First-principles data

| Formula | Case | Functional | Remark | Result |
|---|---|---|---|---|
| SiO2 (amorphous, Si-CH3 coverage 4.1 nm⁻²) | C atom (in C2H6In; bonded to 3 H and In; one of 2 alike) of reacted InMe3 (split into C2H6In (on O) and CH3 (on Si)), coverage 0.69 × 10¹⁴ cm⁻² | r2SCAN ΔSCF on r2SCAN+rVV10 geometries | its lab check passed, but had no case like this; one small patch, and a learned potential made the glass; other products may be lower | C 1s BE (vs. E_vac of the adsorbate-free surface, one-point calibration to experiment) 289.23 eV |
| (2×2)-O/Ru(0001) (0.25 ML, hcp hollow) | C atom (bonded to 2 H, C and Si) of intact adsorbed Si(nPr)Cl3, coverage 0.99 × 10¹⁴ cm⁻² | PBEsol ΔSCF on r2SCAN+rVV10 geometries | its lab check passed, but had no case like this; at best metastable, as a reacted form is lower | C 1s binding energy (referenced to the Fermi level, calibrated to one measured line) 284.45 eV |
| p(2×1)-O/Mo(110) (0.5 ML, threefold hollow) | C atom (in C4H9S; bonded to 2 H and 2 C; one of 2 alike) of reacted BuSH (split into C4H9S (on Mo) and H (on Mo)), coverage 0.89 × 10¹⁴ cm⁻² | PBEsol ΔSCF on r2SCAN+rVV10 geometries | its lab check passed, but had no case like this; other products may be lower; the hole is probably overscreened in this small cell | C 1s binding energy (referenced to the Fermi level, calibrated to one measured line) 284.71 eV |
| bare (100)-oriented silicon surface with asymmetric dimers in a primitive (2×2) pattern | C atom (bonded to H, 2 C and Pt) of intact adsorbed Pt(MeCp)Me3, coverage 0.85 × 10¹⁴ cm⁻² | HSE06 ΔSCF on r2SCAN+rVV10 geometries | its lab check passed, but had no case like this; partly dissociated, with a bond stretched by over 18%; at best metastable, as a reacted form is lower; less sure, as electrons probably drifted into a level that the hole pulls down | C 1s BE (vs. E_vac of the adsorbate-free surface, one-point calibration to experiment) 289.49 eV |
| hydroxylated monoclinic HfO2(-111), with 2.3 terminal OH and 2.3 bridging OH per nm² | C atom (bonded to 3 H and C) of intact adsorbed BuNH2, coverage 0.76 per nm² | PBEsol ΔSCF on r2SCAN+rVV10 geometries | its lab check passed, but had no case like this | C 1s BE (vs. E_vac of the adsorbate-free surface, one-point calibration to experiment) 290.10 eV |
| 0.25 ML O(fcc)/Ir(111)-(2×2) | C atom (in C4H10Al; bonded to 2 H, C and Al) of reacted AlEt3 (split into C4H10Al (on Ir and O) and C2H5 (on O)), coverage 0.98 × 10¹⁴ cm⁻² | PBEsol ΔSCF on r2SCAN+rVV10 geometries | its lab check passed, but had no case like this; other products may be lower | C 1s binding energy (referenced to the Fermi level, calibrated to one measured line) 283.22 eV |